Compound & Space group & System & Functional & Remark & Substitution energy E_sub [eV] \\
\hline
galena (PbS) & Fm-3m & Ni_Pb, 1 of 16 replaced & r2SCAN meta-GGA & - & 1.51 \\
Bi₆TeO₁₂ & R-3 & P_O (next to 1 Te), 1 of 24 replaced & r2SCAN+D3(BJ)-ATM & - & 4.84 \\
hexagonal HgO & - & Se_Hg, 1 of 12 replaced & rVV10 & - & 0.83 \\
orthorhombic PdSe2 & Pbca & Zr substituting for Pd, 1 in 8 & r2SCAN meta-GGA & doubtful & -1.83 \\
rock salt SnSe & Fm-3m & P_Se, 1 of 16 replaced & DFT-LDA & doubtful & 0.94 \\
GaZrSe & P4/nmm & I_Se, 1 of 8 replaced & PET-OMat-S (machine-learned potential) & - & 1.53 \\
La₄GeAs₂ & I-42d & Bi_Ge, 1 of 4 replaced & DFT-LDA & doubtful: it includes the strain energy of another functional's geometry & -0.15 \\
Au₂Ni & I4/mmm & Pd_Au, 1 of 18 replaced & r2SCAN+rVV10 & doubtful: it includes the strain energy of another functional's geometry & -0.28 \\